Computed values

formula, system, functional, remark, result
amorphous HfO2 surface with an OH density of 6.7 nm⁻², "reaction O-H* + HfCp(NMe2)3 → O-Hf(C5H5)(NMe2)2* + HNMe2 (HfCp(NMe2)3 = (cyclopentadienyl)tris(dimethylamido)hafnium) at a full inhibitor layer of trichloro(propyl)silane (bound by Si(nPr)Cl3 + H* → SiC3H7Cl2* + HCl; 2.5 per nm²), supercell area of 1.19 nm²", rev-vdW-DF2//r2SCAN+rVV10, not checked against measurements; a spectator ligand has slipped on or left its metal; one patch of a glass that a learned potential made, reaction energy (from the separated reactants to the adsorbed products) 1.45 eV
the reaction Ru(CH3NC(CH3)NCH2)(Me-amd)(CO)2* → Ru(Me-amd)(CO)2* + CH3NC(CH3)NCH2* on Ru(10-11), "Me-amd: N,N'-dimethylacetamidinate", RPBE//rev-vdW-DF2, this method puts whole depositions too far uphill, reaction energy (each species adsorbed separately) -1.57 eV
amorphous SiO2 surface with an OH density of 4.1 nm⁻², "reaction Ru(chd)(CO)3 → Ru(chd)(CO)2* + CO (Ru(chd)(CO)3 = tricarbonyl(1,3-cyclohexadiene)ruthenium) at a full inhibitor layer of butylphosphonic acid (bound by BuPO3H2 + OH* → PC4H10O3* + H2O; 3.4 per nm²), less one molecule per cell,, supercell area of 1.45 nm²", HSE06-D3(BJ)//r2SCAN+rVV10, not checked against measurements; one patch of a glass that a learned potential made; the slab has a lower form, reaction energy (from the separated reactants to the adsorbed products) 1.12 eV; reaction energy (from the separated reactants to the separated products) 1.27 eV
clean tungsten (110) surface, "reaction AlMe3 → C3H8Al* + H* (by C-H scission; AlMe3 = trimethylaluminium) at a full inhibitor layer of butanethiol (bound by BuSH → C4H9* + S* + ½ H2; 2.7 per nm²), supercell area of 1.48 nm²", rev-vdW-DF2//r2SCAN+rVV10, "not checked against measurements; its electronic state is in doubt; the inhibitors move aside, over an unknown barrier", reaction energy (from the separated reactants to the adsorbed products) -1.17 eV
reaction CH3CH* + O* → CH2CH* + OH* on the Cu(111) surface, -, r2SCAN+rVV10//rev-vdW-DF2, not checked against measurements, reaction energy (each species adsorbed separately) -0.52 eV
reaction Mo(PhMe)2* → Mo(PhMe)* + PhMe* on Mo(110), -, RPBE//rev-vdW-DF2, this method puts whole depositions too far uphill, reaction energy (each species adsorbed separately) -2.29 eV
reaction cyclo[CH2CH2CH2CH2CH2]* → cyclo[CH2CH2CH2CH2CH]* + H* on Si-terminated ZrSi2(021) (axes c < a < b), -, RPBE//rev-vdW-DF2, not checked against measurements, reaction energy (each species adsorbed separately) -0.38 eV
formation of SiN(C(CH3)(NCH(CH3)2))(CH(CH3)2)* and H* from SiHN(C(CH3)(NCH(CH3)2))(CH(CH3)2)* on the CoSi2(110) surface terminated by Co and Si atoms, -, rev-vdW-DF2, not checked against measurements, reaction energy (each species adsorbed separately) -0.55 eV
amorphous MoO3 with 4.1 OH per nm² (a model of molybdenum's native oxide), "reaction O-H* + Ru(EtCp)(NC4H4) → O-Ru(EtCp)* + pyrrole (Ru(EtCp)(NC4H4) = (ethylcyclopentadienyl)(pyrrolyl)ruthenium), 1.46 nm² cell", optB88-vdW//r2SCAN+rVV10, not checked against measurements; one patch of a glass that a learned potential made, reaction energy (from the separated reactants to the separated products) -0.72 eV
cyclo[CH2CHCHCHCHCH]* → C6H6* + H* on Ni(111), -, rev-vdW-DF2, not checked against measurements, reaction energy (each species adsorbed separately) -0.71 eV
amorphous InGaZnO4 surface with an OH density of 6.9 nm⁻², "reaction O-H* + O-MoF5* → (O)2MoF4* + HF (later ligand exchange; following O-H* + MoF6 → O-MoF5* + HF; the grafted Mo is bonded to one O and one OH of the surface), surface supercell of 1.16 nm²", r2SCAN+rVV10, not checked against measurements; one patch of a glass that a learned potential made, "reaction energy (to the separated products) 1.07 eV; reaction energy (to the separated products, at the best site found) 0.76 eV; reaction energy (to the adsorbed products, before desorption) 0.64 eV; desorption energy of the gaseous product 0.43 eV"
reaction Ti(N(CH3)2)3(Cp)* + H* → Ti(N(CH3)2)3* + CpH* on N/Ti-terminated TiN(100), -, RPBE//rev-vdW-DF2, this method puts whole depositions too far uphill, reaction energy (each species adsorbed separately) -0.19 eV
SiH2I2* → SiHI2* + H* on Co/Si-terminated CoSi(100), -, rev-vdW-DF2, not checked against measurements; an adsorbate has partly split, reaction energy (each species adsorbed separately) -0.23 eV
reaction CH2C(O)O* + O* → CHC(O)O* + OH* on the Ir(111) surface, -, rev-vdW-DF2, not checked against measurements, reaction energy (each species adsorbed separately) 0.39 eV
dissociation of adsorbed CH2NC(CH3)NC into adsorbed CHNC(CH3)NC and H on Co(0001), -, optB88-vdW//rev-vdW-DF2, not checked against measurements, reaction energy (each species adsorbed separately) -0.21 eV
Ti(C2H5)I3* → Ti(C2H4)I3* + H* on the Al-terminated Al3Ti(110) surface, -, optB88-vdW//rev-vdW-DF2, this method puts whole depositions too far uphill, reaction energy (each species adsorbed separately) 0.36 eV
amorphous Al2O3 surface with an OH density of 7.2 nm⁻², "reaction O-H* + RuCp2 → O-Ru(C5H5)* + CpH (RuCp2 = bis(cyclopentadienyl)ruthenium), supercell area of 1.11 nm²", rev-vdW-DF2//r2SCAN+rVV10, not checked against measurements; one patch of a glass that a learned potential made; the slab has a lower form, reaction energy (from the separated reactants to the adsorbed products) 0.62 eV; reaction energy (from the separated reactants to the separated products) 1.62 eV; desorption energy of the gaseous product 1.00 eV
the reaction Al(CH3)Cl2* → Al(CH3)Cl* + Cl* on Al/Ni-terminated NiAl(110), -, RPBE//rev-vdW-DF2, this method puts whole depositions too far uphill, reaction energy (each species adsorbed separately) 0.37 eV
amorphous-phase Hf2Si2O5N2, "reaction Si-N + H2O → Si-OH + H-N of one molecule with one Si-N bond, at one 1.69 Å bond picked as typical, with the attacked Si bonded to 3 O and 1 N, and the leaving N to 2 Si and 1 Hf at angles of 121° and 139° to the bond", rev-vdW-DF2 on r2SCAN+rVV10 geometries, the same calculation in r2SCAN+rVV10 missed its lab check on reaction energies; a learned potential made the glass; other bonds change too; the search is unsure in glasses with a metal; the attacked bond doesn't fully break, "reaction energy (from the free gas and the empty glass, negative if favourable) 0.33 eV"
c-C5H5(a) → c-[CCHCHCHCH](a) + H(a) on Rh(111), -, optB88-vdW//rev-vdW-DF2, not checked against measurements, reaction energy (each species adsorbed separately) 0.74 eV
"*SiFI → *SiI + *F on t-MoSi2(112) (tetragonal phase, Si-terminated)", -, RPBE//rev-vdW-DF2, not checked against measurements; the surface itself rearranges, reaction energy (each species adsorbed separately) -0.39 eV
"Ge-terminated Si(001)-(2×1), clean apart from the reaction site, with Ge as the top atomic layer", "reaction GeH2* → Ge* + H2(g) (elimination from an adsorbed fragment; the group's H leaves with one of its own H atoms) bridging neighbouring atoms of two dimers in one row (Ge and Ge), surface supercell of 2.36 nm²", RPBE//r2SCAN+rVV10, not checked against measurements; other bonds change too; the surface rearranged as it relaxed, "reaction energy (to the separated products) -0.07 eV; reaction energy (to the adsorbed products, before desorption) -0.05 eV; desorption energy of the gaseous product -0.01 eV"
the reaction Mo(NH3)Cl3* → Mo(HCl)(NH2)Cl2* on Mo/N-terminated β-Mo2N(001), -, r2SCAN+rVV10//rev-vdW-DF2, this method puts whole depositions too far uphill, reaction energy (each species adsorbed separately) 1.38 eV
SiFI3* → SiFI2* + I* on Ni/Si-terminated NiSi(111), -, rev-vdW-DF2, not checked against measurements, reaction energy (each species adsorbed separately) -1.80 eV